Computed values

Formula; Space group; System; Functional; Remark; Result
C5H3Br2N; Fmm2; -; r2SCAN+rVV10; doubtful; average electron effective mass 2.27 mₑ
barium magnesium tin oxide BaMgSn2O6; #146; -; MS1; -; E_form -2.19 eV atom⁻¹
Cu2ZnGeTe3Se; #8; P1-ordered, unlike-pair fraction 50%; SevenNet-l3i5 (machine-learned potential); -; volume 26.5 Å³/atom
titanium hafnium molybdenum carbide Ti2HfMoC4; #12; -; DFT (r2SCAN); -; "a-axis lattice constant 10.33 angstrom; unit cell dimension b 3.120 angstrom; c 5.401 angstrom; theoretical density 8.106 g cm⁻³; average nearest-neighbor distance 2.176 angstrom; conventional unit-cell parameter β 100.2 °"
Pd3Al; Fm-3m; -; DFT (PBEsol); -; "DOS within ~0.2 eV of E_F 0.387 states/eV per atom; mean Fermi speed 6.233 10⁵ m/s; ΔE relative to Pm-3m 37.48 meV/atom"
ordered Ba0.5Ca0.5Ta0.5Nb0.5O3; #216; -; DFT (r2SCAN); -; DOS within ~0.2 eV of E_F 0.264 states/eV per atom
Ba5In; P4/mmm; -1% uniaxial strain along [100]; DFT (r2SCAN); -; "c 18.23 angstrom; theoretical density 3.911 g cm⁻³; average nearest-neighbor distance 3.970 angstrom; shortest In–neighbor distance in the first coordination shell 3.640 angstrom; maximum first-shell In–neighbour separation r_max 3.640 angstrom; average strain perpendicular to the loading direction 0.245 %"
indium gold aluminum germanide In3AuAl3Ge2; #189; -; MACE-MPA-0 (machine-learned potential); -; "G_Hill 10.74 GPa; Young's modulus (Voigt–Reuss–Hill average) 30.33 GPa; C11 74.47 GPa; C12 56.36 GPa; C13 47.12 GPa; C33 68.81 GPa"
manganese nickel germanide Mn2Ni3Ge; #194; -; PET-OMat-S (machine-learned potential); -; lowest optical phonon frequency at Γ (imaginary shown as negative) 59.63 1/cm
strontium hafnium iron oxide Sr2HfFeO6; #225; -; CHGNet 0.3.0 (machine-learned potential); -; "G_Hill 47.51 GPa; Young's modulus (Voigt–Reuss–Hill average) 125.9 GPa; C11 172.0 GPa; C12 93.39 GPa; C44 53.94 GPa; ν_H 0.325"
cadmium hafnium nitride CdHfN2; #141; same cell size and shape as ZnHfN2; DFT (PBEsol); -; "direction-averaged hole mass m_h (harmonic mean) 0.531 mₑ; median of the optical transition energies 5.268 eV"
Cd3MnS2Se2; R-3m; -; DFT (r2SCAN); -; magnetization M 0.62 Bohr magnetons per atom
c-BN; -; -; GLLB-SC; -; direction-averaged hole mass m_h (harmonic mean) 0.896 mₑ
TiPt9Cu2 intermetallic; #139; I4/mmm-ordered, unlike-pair fraction 67%; BEEF-vdW; doubtful: it includes the strain energy of another functional's geometry; E_form -0.33 eV atom⁻¹
AgCu8 intermetallic; #12; -; DFT (LDA); doubtful: it includes the strain energy of another functional's geometry; E_form 0.07 eV atom⁻¹
cobalt vanadium oxide CoVO4; #65; -; DFT (r2SCAN); -; volume 9.1 Å³/atom
Au4Ag3In3Sn2 intermetallic; #160; -; DFT (r2SCAN); -; volume 22.9 Å³/atom
C26H17I2NO4; #2; -; DFT (LDA); doubtful: it includes the strain energy of another functional's geometry; E_form -0.16 eV atom⁻¹
W2Rh2CoAl5 intermetallic; #2; P-1 atomic arrangement; r2SCAN+rVV10; doubtful: it includes the strain energy of another functional's geometry; E_form -0.46 eV atom⁻¹
1T-MoS2; #164; at p = 2 GPa; DFT (LDA); -; "DOS within ~0.2 eV of E_F 0.420 states/eV per atom; mean Fermi speed 3.952 10⁵ m/s"
AuCu2GeTe4; I-42m; +3% biaxial strain in the (001) plane; DFT (PBEsol); -; "DOS within ~0.2 eV of E_F 0.483 states/eV per atom; strain-induced change in total energy 7.806 meV/atom; mean in-plane stress (negative in compression) 1.532 GPa"
Co2Pt5Ni3; C2/m; +0.8% biaxial strain in the (001) plane; r2SCAN-L; -; magnetization M 0.80 Bohr magnetons per atom
ordered Al0.75Ga0.25O; #5; -1% (001) biaxial strain; DFT (r2SCAN); doubtful; average electron effective mass 0.85 mₑ
V3Te2Se4; #8; -2% uniaxial strain parallel to [010]; rev-vdW-DF2; -; volume 21.1 Å³/atom